Simulation summary

[r2SCAN+rVV10 with HSE06 band edges] 6H SiC(0001)B on a zircon-type GdVO4(110) substrate (remark: 4f levels left out): VBO (SiC relative to GdVO4) = 3.12 eV, CBO (SiC relative to GdVO4) = 1.57 eV
[HSE06 + SOC] 4H-germanium: intrinsic Seebeck coefficient along the a axis at 300 K = -564 uV/K, intrinsic Seebeck coefficient along the a axis at 600 K = -364 uV/K, intrinsic Seebeck coefficient along the a axis at 900 K = -284 uV/K, thermopower S (undoped, c direction, 600 K) = 15 uV/K, thermopower S (undoped, c direction, 900 K) = -136 uV/K
[r2SCAN+rVV10] monoclinic NaAuTe2 [P2_1/c]: size of the Au NMR quadrupolar coupling C_Q = 338 MHz, position of the highest-frequency peak in the gold NQR spectrum = 170 MHz
[r2SCAN + SOC] NaMnVCl6 [P-31c]: orbital moment μ_L of Mn for spins parallel to the c axis = 0.005 μB, orbital magnetic moment of manganese with spins along [1 −1 0] = 0.004 μB
[r2SCAN with HSE06 band edges] rhombohedral BTO, interstitial Cu (Cu_i) (remark: further charges may be stable): zero-phonon line for electron capture in charge state +3 = 2.50 eV, Franck–Condon relaxation energy on electron trapping by the +3 charge state = 0.89 eV, emission peak energy for radiative electron capture in charge state +3 = 1.61 eV, emission linewidth at 300 K for electron capture by the +3 charge state = 0.62 eV
[r2SCAN with HSE06 band edges] trigonal barium zincate (BaZnO2) [P3_121], Ba on the Zn site (Ba_Zn), at the chemical potential limit most favorable to the defect: defect formation energy at the valence band maximum (q = +1) = 1.40 eV, defect formation energy at the valence band maximum (q = 0) = 2.38 eV
[hybrid DFT (HSE06)] Al0.4O0.6 glass, Cr atom occupying an Al site (Cr_Al), arithmetic mean over sites (remark: this method failed its lab check; a learned potential made the glass; only 1 of 6 sites gave a value): effective on-site correlation energy U at charge +2 = 1.06 eV
[r2SCAN with HSE06 band edges] o-hafnia [Pca2_1], W atom occupying a Hf lattice site (W_Hf) (remark: further charges may be stable): transition level ε(3-/1-) measured from the VBM = 5.01 eV, transition level ε(3-/1-) measured down from the CBM = 1.07 eV
[HSE06 + SOC] monoclinic hafnium trisulfide (HfS3) [P2_1/m]: intrinsic thermopower along the most conductive direction at 900 K = -326 uV/K, thermoelectric power of the undoped crystal along its second-best conducting axis at 900 K = -424 uV/K, thermopower S at 900 K (undoped, direction of third-highest electrical conductivity) = 1101 uV/K
[r2SCAN + SOC] tetragonal NbCoAl2 [P4/mmm]: magnetocrystalline anisotropy constant = -0.083 MJ/m³, magneto-crystalline anisotropy energy E_MCA = -0.029 meV per magnetic atom
[DFT (r2SCAN)] Li3Ce2USe6 [C2/m]: selenium 4p occupation number per atom = 4.7, band center ε_4p − E_VBM of occupied Se states = -3.19 eV
[r2SCAN+rVV10] Li2Sn(OH)6·2H2O [P21/c], at 300 K: percent of heat-carrying phonon scattering due to four-phonon processes = 7, 100 × κ_C/(κ_P + κ_C) = 6
[DFT (r2SCAN)] monoclinic CuIrS2 [C2/m], 193Ir Mössbauer effect: Ir quadrupole splitting = 1.63 mm/s, electric field gradient (EFG) V_zz at iridium nuclei = 10.1 ×10²¹ V/m², EFG asymmetry (Ir) = 0.53
[GW (G0W0@HSE06)] tetragonal Ag2HgSnS4 [I-42m]: theoretical E_g^dir = 1.36 eV, theoretical E_gap with SO coupling = 1.32 eV, theoretical minimum vertical band gap in the presence of SOC = 1.32 eV; vs experiment: Ag2HgSnS4 (orthorhombic): band gap 1.38 eV (298 K); Ag2HgSnS4 (wurtzite-stannite, Pmn21): band gap 1.32 eV
[r2SCAN + SOC] ScCo2Ga3 [Cmcm]: Co orbital magnetic moment (spin quantization axis along a) = 0.048 μB, Co orbital magnetic moment (spin quantization axis along b) = 0.035 μB
[DFT (r2SCAN)] orthorhombic Lu3Os [Pnma]: electric field gradient (EFG) V_zz at osmium nuclei = 12.3 ×10²¹ V/m², EFG asymmetry (Os) = 0.30, size of the Os NMR quadrupolar coupling C_Q = 255 MHz, position of the highest-frequency peak in the osmium NQR spectrum = 130 MHz
[r2SCAN+U] monoclinic ferrous pyrophosphate (Fe2P2O7) [P2_1/c], T/K = 300: κ_L = 1.9 W/(m K), κ_lat without phonon-isotope scattering = 1.9 W/(m K), lattice thermal conductivity at a grain size of 100 nm = 1.7 W/(m K), lattice heat diffusivity = 0.76 mm²/s, heat-capacity-weighted anharmonic phonon linewidth as a percentage of frequency = 4.2
[r2SCAN+rVV10] TcSCl3 [P-1]: S–S nearest-neighbor distance = 2.01 Å, Tc–Cl nearest-neighbor distance = 2.26 Å
[GW (G0W0@r2SCAN)] monoclinic Ag2CdSnSeS3 [Cm]: theoretical E_g^dir = 1.29 eV, theoretical E_gap with SO coupling = 1.29 eV, theoretical minimum vertical band gap in the presence of SOC = 1.29 eV
[DFT (r2SCAN)] trigonal LaYCo2Ga2 [P-3m1] (remark: The state that began with all its spins parallel has lost its moments, and lies 76 meV per spin above this order in r2SCAN, which is far more than parallel spins do in the model. So its spins don't follow the model, and none of these values can be relied on): Weiss temperature = -240 K
[r2SCAN+rVV10 shifted to the HSE06 gap] triclinic CsAg2SnCl8 [P-1]: direct contribution to the absorption coefficient at 589 nm = 5.7 per μm
[DFT (r2SCAN)] tetragonal YbTaRu2 [P4/mmm]: ruthenium 4d occupation number per atom = 7.4, occupied Ru 4d band center relative to the Fermi level = -2.51 eV
[DFT (r2SCAN)] Bi2(CO3)3 [I213], neutral C vacancy, C-rich: E_f = 5.69 eV
[DFT (r2SCAN)] hexagonal Ba2In6Ge3 [P-62m]: single-crystal elastic constant C11 = 45.4 GPa, single-crystal elastic constant C12 = 44.7 GPa, single-crystal elastic constant C13 = 30.8 GPa, single-crystal elastic constant C33 = 62.8 GPa, single-crystal elastic constant C44 = 1.4 GPa